First-principles data

Within ωB97M-V/SMD//B3LYP-D4, the second transition state in the aqueous cleavage of the Ga-O bond of Ga(OH)2(H2O)-OSi(OH)3 (a cluster model of a silicate of Ga) by H2O2 (keeping its O-O bond) (3 further explicit waters, etchant at 1 mol/L, a path on which the metal first binds the new group; at this point: 2 H transfers) is found to have a Wiberg bond order between the central Ga and the leaving O of 0.60, a central Ga atomic charge (IAO) of 1.38 e and a q_IAO(leaving O) of -1.00 e.